Computed values

1. hexagonal gallium nitride, complex formed by an Al-for-Ga substitution and a N interstitial, charge 0, C1 symmetry, local vibrational mode: the 2nd highest of 6, shared by the defect's Al and N: r²SCAN isotope shift of the harmonic wavenumber (¹⁵N in place of ¹⁴N at the defect's N) -17.0 cm-1, isotope shift of the harmonic wavenumber (¹⁵N in place of ¹⁴N at an N 1.37 Å from the defect's N) -2.6 cm-1
2. amorphous Ta2O5, one Ne atom, at one cell's bottleneck, in a ring of 5 Ta and 5 O atoms, centred 1.79 Å from the nearest atom of the undisturbed glass, closest contact Ne to O 2.19 Å: r2SCAN+rVV10 (remark: not checked against measurements; a learned potential made the glass) barrier to permeation (highest point of the easiest path through the glass, relative to the free gas) 1.95 eV, barrier to diffusion (highest point of the easiest path through the glass, relative to the lowest site) 1.94 eV, zero-point correction to the barrier to permeation 0.04 eV
3. magnesium oxide (#225), Pd-for-Mg substitution, overall spin moment 0 μB when the defect charge is +2, 1 μB when it is +1: r²SCAN (remark: this method missed its lab check) transition level above valence band (+2/+1) 1.10 eV, transition level below conduction band (+2/+1) 4.59 eV
4. interstitially incorporated Cr in amorphous Si$_3$N$_4$, charge +3, Fermi level at the gap centre, ⟨lowest-energy site⟩ averaged over the simulation cells: HSE06 on r2SCAN geometries (remark: not checked against measurements; a learned potential made the glass; the guest binds to a flaw of the glass in some cells; the glass settled further in some cells) solution energy (against a free Cr atom) -1.15 eV